Calculated properties

formula & system & functional & remark & result \\
\hline
amorphous HfO₂ with 6.7 OH/nm² & reaction O-H* + HfCl4 → O-HfCl3* + HCl at a full inhibitor layer of phenylphosphonic acid (bound by PhPO3H2 + OH* → PC6H5O3* + H* + H2O; 3.3 per nm²), 1.19 nm² slab cell, gas phase at 10 Pa & transition-state theory on r2SCAN+rVV10 & not checked against measurements; an unconfirmed saddle; one patch of a glass that a learned potential made; with estimated vibrations & Arrhenius E_a of the reaction from the adsorbed state at 250 °C 1.06 eV; log10 of the prefactor of the reaction from the adsorbed state in s⁻¹ at 250 °C 13.1; log10 of the rate constant from the adsorbed state in s⁻¹ at 250 °C 2.9; log10(k_rev/s⁻¹) at 250 °C 5.2; log10 of the reactive uptake coefficient at 250 °C -5.4 \\
amorphous SiO₂ with 4.1 OH/nm² & reaction O-H* + HfCl4 → O-HfCl3* + HCl at a full inhibitor layer of octylphosphonic acid (bound by OctPO3H2 + OH* → PC8H18O3* + H2O; 4.1 per nm²), less one molecule per cell,, 1.45 nm² slab cell, gas phase at 10 Pa & transition-state theory on ωB97M-V//r2SCAN+rVV10 & not checked against measurements; from a constrained structure, not a true saddle; one patch of a glass that a learned potential made; the reference layer relaxed to a lower form; the slab has a lower form; the top may be a constrained point on the way into the layer; with estimated vibrations & lg(r_net / s⁻¹) per site, competing pathways excluded, T = 150 °C 2.0; lg(r_net / s⁻¹) per site, competing pathways excluded, T = 250 °C 1.5; lg(r_net / s⁻¹) per site, competing pathways excluded, T = 350 °C 1.2 \\
bare tungsten(110) & trichloro(cyclopentadienyl)hafnium adsorbed on a full inhibitor layer of (dimethylamino)trimethylsilane (bound by SiMe3(NMe2) → SiC5H14N* + ½ H2; 2.0 per nm²), cell footprint 1.48 nm² & optB88-vdW//r2SCAN+rVV10 & not checked against measurements & molecular adsorption energy (negative if bound) -0.69 eV \\
TiN (100), bare & reaction [C4H9S]* + AlHMe2 → Me* + [C4H9S]AlHMe (AlHMe2 = hydridodimethylaluminium) at a full inhibitor layer of butanethiol (bound by BuSH → C4H9S* + ½ H2; 5.6 per nm²), less one molecule per cell,, cell footprint 1.78 nm² & r2SCAN+rVV10 & not checked against measurements; from a constrained structure, not a true saddle; other bonds change too; the products lie above the transition state; the reference layer relaxed to a lower form; the top may be a constrained point on the way into the layer & E_TS − E(separated reactants) 0.17 eV \\
bare copper(110) & reaction Ru(tmm)(CO)3 → Ru(tmm)(CO)2* + CO* (Ru(tmm)(CO)3 = tricarbonyl(trimethylenemethane)ruthenium) at a full inhibitor layer of aniline (bound by aniline → C6H6N* + ½ H2; 3.7 per nm²), 1.08 nm² slab cell, gas phase at 10 Pa & transition-state theory on rev-vdW-DF2//r2SCAN+rVV10 & not checked against measurements; from a constrained structure, not a true saddle; the product can fall back, so it assumes a further step that takes 1 s; with estimated vibrations & lg(r_net / s⁻¹) per site, competing pathways excluded, T = 150 °C -15.1; lg(r_net / s⁻¹) per site, competing pathways excluded, T = 250 °C -14.9; lg(r_net / s⁻¹) per site, competing pathways excluded, T = 350 °C -14.7 \\
hydroxylated hexagonal La2O3(0001), with 10.0 OH per nm² & reaction O-H* + Ru(EtCp)2 → O-Ru(EtCp)* + EtCpH (Ru(EtCp)2 = bis(ethylcyclopentadienyl)ruthenium) at a full inhibitor layer of aniline (bound by aniline + OH* → C6H6N* + H2O; 3.3 per nm²), less one molecule per cell,, 1.20 nm² cell, gas at 10 Pa & transition-state theory on r2SCAN+rVV10 & not checked against measurements; the slab has a lower form; the surface has many forms, and lower ones may exist; with estimated vibrations & Arrhenius E_a of the reaction from the adsorbed state at 250 °C 2.62 eV; log10 of the prefactor of the reaction from the adsorbed state in s⁻¹ at 250 °C 12.8; log10 of the rate constant from the adsorbed state in s⁻¹ at 250 °C -12.4; log10 of the reactive uptake coefficient at 250 °C -22.6 \\
rutile SnO₂(110) bearing 4.7 on-top (terminal) OH and 4.7 bridging OH per square nanometre & tricarbonyl(2,3-dimethylbutadiene)ruthenium adsorbed, cell footprint 1.29 nm² & HSE06-D3(BJ)//r2SCAN+rVV10 & not checked against measurements; sensitive to the slab's thickness & molecular adsorption energy (negative if bound) -0.71 eV \\
Si0.5Ge0.5(100), with OH on each dimer's Si and H on its Ge, on alternate sides of the row & tetrakis(dimethylamido)hafnium adsorbed, 1.22 nm² cell & optB88-vdW//r2SCAN+rVV10 & not checked against measurements; one random arrangement of the alloy & molecular adsorption energy (negative if bound) -1.18 eV \\
β-Si3N4(0001) with 6.0 OH and 6.0 NH per nm², carrying the product of O-H* + Ru(dmpd)2 → O-Ru(dmpd)* + Hdmpd & reaction Ru(dmpd)* + H2 → RuH(dmpd)* + H* (with that H on an atom that held the fragment), 1.50 nm² slab cell, gas phase at 10 Pa & transition-state theory on ωB97M-V//r2SCAN+rVV10 & not checked against measurements; the precursor's own reaction is doubtful; the product can fall back, so it assumes a further step that takes 1 s; the slab has a lower form & lg(r_net / s⁻¹) per site, competing pathways excluded, T = 150 °C -12.7; lg(r_net / s⁻¹) per site, competing pathways excluded, T = 250 °C -12.3; lg(r_net / s⁻¹) per site, competing pathways excluded, T = 350 °C -12.1; lg(r_net / s⁻¹) per site, competing pathways excluded, T = 450 °C -11.9 \\
(2×1) oxygen-covered Mo(110) surface (½ ML in threefold sites) & reaction Ru(EtCp)2 → C14H17Ru* + H* (by C-H scission, on the surface's metal atoms; Ru(EtCp)2 = bis(ethylcyclopentadienyl)ruthenium), cell footprint 1.12 nm² & optB88-vdW//r2SCAN+rVV10 & not checked against measurements & ΔE_rxn (separated reactants → adsorbed products) -1.15 eV \\
bare C54-TiSi2(001) & reaction Ru(acac)3 → C15H20O6Ru* + H* (by C-H scission; Ru(acac)3 = tris(acetylacetonato)ruthenium), 1.57 nm² cell & optB88-vdW//r2SCAN+rVV10 & r2SCAN+rVV10 missed its lab check on barriers; crowded by its periodic images; other bonds change too; the slab has a lower form & E_TS − E(separated reactants) -5.51 eV \\
Si(110):H with one Si–H bond per top-layer atom & HfCl4 adsorbed, cell footprint 1.25 nm² & transition-state theory on HSE06-D3(BJ)//r2SCAN+rVV10 & not checked against measurements & log10 of the molecular desorption rate constant in s⁻¹ at 150 °C 11.1; log10 of the molecular desorption rate constant in s⁻¹ at 250 °C 12.1; log10 of the molecular desorption rate constant in s⁻¹ at 350 °C 12.7; log10 of the molecular desorption rate constant in s⁻¹ at 450 °C 13.1 \\
bare ruthenium(0001) & reaction C8H17S* + H2 → OctSH + H* at a full inhibitor layer of 1-octanethiol (bound by OctSH → C8H17S* + ½ H2; 5.7 per nm²), cell footprint 1.57 nm² & r2SCAN+rVV10 & this method missed its lab check on layers' densities and losses; a lower path may exist & E_TS − E(separated reactants) 0.79 eV; largest on-path barrier, referenced to a local minimum along the path 1.43 eV \\
Cu₂O(100) with 5.6 bridging OH per nm² (a model of copper's native oxide), carrying the product of O-H* + MoOCl₄ → O-MoOCl₃* + HCl & reaction MoOCl3* + H2 → MoHCl3(OH)*, 1.43 nm² slab cell, gas phase at 10 Pa & transition-state theory on HSE06-D3(BJ)//r2SCAN+rVV10 & not checked against measurements; its electronic state is in doubt; the precursor's own reaction is doubtful; the product can fall back, so it assumes a further step that takes 1 s; with estimated vibrations & lg(r_net / s⁻¹) per site, competing pathways excluded, T = 150 °C -20.2; lg(r_net / s⁻¹) per site, competing pathways excluded, T = 250 °C -18.6; lg(r_net / s⁻¹) per site, competing pathways excluded, T = 350 °C -17.5; lg(r_net / s⁻¹) per site, competing pathways excluded, T = 450 °C -16.7 \\
disordered RuO2 layer on Ru(0001), with 3.8 OH per nm² (a model of ruthenium's native oxide) & reaction [C4H11O3P]* + Ru(tmm)(CO)3 → [C4H11O3P]Ru(tmm)(CO)2* + CO (Ru(tmm)(CO)3 = tricarbonyl(trimethylenemethane)ruthenium) at a full inhibitor layer of butylphosphonic acid (bound by BuPO3H2 + OH* → PC4H10O3* + H2O; 3.8 per nm²), less one molecule per cell,, 1.57 nm² cell & rev-vdW-DF2//r2SCAN+rVV10 & not checked against measurements; an unconfirmed saddle; its electronic state is in doubt; one patch of a glass that a learned potential made; the reference layer relaxed to a lower form & E_TS − E(separated reactants) 1.39 eV; surface reaction barrier starting from the adsorbed state 1.89 eV \\
unpassivated a-Al₂O₃ slab without adsorbates & reaction RuCp2 → Ru(C5H5)* + C5H5* (RuCp2 = bis(cyclopentadienyl)ruthenium), cell footprint 1.11 nm² & r2SCAN+rVV10 & this method missed its lab check on barriers; a lower path may exist; one patch of a glass that a learned potential made & E_TS − E(separated reactants) 1.41 eV \\
GaN(0001), with OH on three in four of the top Ga atoms and H2O on the rest & reaction O-H* + Ru(tmm)(CO)3 → O-Ru(CO)3(tmm·H)* (Ru(tmm)(CO)3 = tricarbonyl(trimethylenemethane)ruthenium), 1.05 nm² cell, gas at 10 Pa & transition-state theory on rev-vdW-DF2//r2SCAN+rVV10 & this method missed its lab check on sticking probabilities; includes a surface proton's move; other bonds change too; the polar slab has an unscreened field; the slab has a lower form; with estimated vibrations & log10(k_rev/s⁻¹) at 250 °C 6.6 \\
amorphous Ta₂O₅ (4.7 OH/nm²) after O-H* + RuCpEt(CO)2 → O-Ru(C₅H₅)(CO)₂* + C₂H₆ & reaction Ru(C5H5)(CO)2* + H2 → RuH(CO)2* + CpH, cell footprint 1.27 nm² & rev-vdW-DF2//r2SCAN+rVV10 & not checked against measurements; one patch of a glass that a learned potential made; other bonds change too; the gaseous product is hardly bound there; the slab has a lower form & ΔE_rxn (separated reactants → adsorbed products) 1.11 eV \\
clean (010) surface of orthorhombic NiSi (Pnma, b < a and b < c) & reaction Hf(NMe2)4 → C8H23HfN4* + H* (by C-H scission; Hf(NMe2)4 = tetrakis(dimethylamido)hafnium) at a full inhibitor layer of butanethiol (bound by BuSH → C4H9S* + H*; 4.4 per nm²), 1.13 nm² slab cell, gas phase at 10 Pa & transition-state theory on r2SCAN+rVV10 & not checked against measurements; the slab has a lower form; with estimated vibrations & log10 of the reactive uptake coefficient at 250 °C -30.6 \\
native cobalt oxide, modelled as wurtzite CoO(0001) with 5.7 bridging OH/nm² & MoO2Cl2 adsorbed on a full inhibitor layer of aniline (bound by aniline + OH* → C6H6N* + H2O; 3.6 per nm²), less one molecule per cell,, 1.40 nm² slab cell, gas phase at 10 Pa & transition-state theory on rev-vdW-DF2//r2SCAN+rVV10 & not checked against measurements; this method nearly closes the oxide's gap; with estimated vibrations & log10 of the equilibrium fractional coverage by the intact molecule at 400 °C, ignoring reactions -0.1 \\
amorphous TiO2 with 4.1 OH per nm², carrying the product of O-H* + Mo(MeCp)(CO)2(NO) → O-Mo(CO)2(NO)* + MeCpH & H2 adsorbed, 1.46 nm² cell & r2SCAN+rVV10 & one patch of a glass that a learned potential made & d(H_ads–Mo_surf), shortest 2.13 Å; increase in d(H-H) over its gas-phase value for the adsorbed molecule's most stretched H-H bond 3 %; net charge of the adsorbed molecule by Bader charge analysis 0.02 e \\